{"formula": "rhombohedral Fe3GeZn2", "sg": "R-3m, No. 166", "case": "spins up-up-down", "xc": "DFT-r2SCAN", "remark": "doubtful", "energy relative to the parallel start [meV per Fe atom]": 237.4}
{"formula": "cubic AlFeRu2", "sg": "Fm-3m, No. 225", "case": "spins tetrahedral", "xc": "DFT (LDA)", "remark": "doubtful", "energy relative to the parallel start [meV per Fe atom]": 75.25}
{"formula": "tetragonal FeMoP2Sr", "sg": "I-4m2, No. 119", "case": "spins 120° spiral", "xc": "DFT-r2SCAN", "remark": "doubtful", "energy relative to the parallel start [meV per Fe atom]": 20.53}
{"formula": "TaFeTe2", "sg": "P3m1", "case": "spins up-up-down", "xc": "HSEsol", "remark": "doubtful: it includes the strain energy of another functional's geometry", "energy relative to the parallel start [meV per Fe atom]": -122.7}
{"formula": "tetragonal FeMgSn", "sg": "P4/nmm, No. 129", "case": "spins up-up-down-down", "xc": "WC", "remark": "doubtful", "energy relative to the parallel start [meV per Fe atom]": 41.08}
{"formula": "monoclinic FeNi2Se4", "sg": "C2/m, No. 12", "case": "spins up-up-down", "xc": "DFT-r2SCAN", "remark": "doubtful", "energy relative to the parallel start [meV per Fe atom]": 136.4}
{"formula": "monoclinic FeNi2Pt2Si2", "sg": "C2/m, No. 12", "case": "spins up-up-down", "xc": "LDA (VWN)", "remark": "doubtful", "energy relative to the parallel start [meV per Fe atom]": 19.40}
{"formula": "FePd3B4", "sg": "Pmm2", "case": "spins up-up-down", "xc": "MS-B86bl", "remark": "doubtful", "energy relative to the parallel start [meV per Fe atom]": 3.192}